{"compound": "gas-phase ion-pair formation e⁻ + InMe(nBu) → InMe⁻ + nBu⁺ (rearranged) + e⁻", "method": "PBE0-D3(BJ)//ωB97X-D3(BJ)", "remark": "not checked against measurements", "thermochemical threshold energy at 0 K [eV]": 7.74}
{"compound": "dissociative electron attachment to gas-phase SnH₂(SiH₃) yielding H⁻ and SnH(SiH₃)", "method": "ωB97M-V//ωB97X-D3(BJ)", "remark": "not checked against measurements", "thermochemical threshold energy at 0 K [eV]": 1.38}
{"compound": "the gas-phase dissociative ionization e⁻ + Co(C2H4) → Co + C2H4⁺ + 2 e⁻", "method": "r2SCAN-D4//ωB97X-D3(BJ)", "remark": "not checked against measurements; a ground state's spin is unsure", "thermochemical threshold energy at 0 K [eV]": 11.27}
{"compound": "gas-phase dissociative electron attachment e⁻ + AlMe(hfac) → AlMe + hfac⁻", "system": "hfac: hexafluoroacetylacetonato", "method": "r2SCAN-D4//ωB97X-D3(BJ)", "remark": "not checked against measurements", "thermochemical threshold energy at 0 K [eV]": 1.47}
{"compound": "gas-phase dissociative electron attachment e⁻ + Cu(NMe2) → Cu⁻ + NMe2", "method": "CCSD(T)//ωB97X-D3(BJ)", "remark": "not checked against measurements", "thermochemical threshold energy at 0 K [eV]": 0.86}
{"compound": "dissociative electron attachment to gas-phase SiH₃Cl yielding Cl⁻ and SiH₃", "method": "CCSD(T)//ωB97X-D3(BJ)", "remark": "not checked against measurements", "thermochemical threshold energy at 0 K [eV]": 1.08}
{"compound": "the gas-phase dissociative ionization e⁻ + ZrCl2(OH) → ZrCl(OH) + Cl⁺ + 2 e⁻", "method": "r2SCAN-D4//ωB97X-D3(BJ)", "remark": "not checked against measurements; a ground state's spin is unsure", "thermochemical threshold energy at 0 K [eV]": 18.39}
{"compound": "gas-phase dissociative electron attachment e⁻ + Te(OH)(OEt) → Te(OH)⁻ + OEt", "method": "ωB97M-V//ωB97X-D3(BJ)", "remark": "not checked against measurements; a structure keeps a stray imaginary mode", "thermochemical threshold energy at 0 K [eV]": 0.51}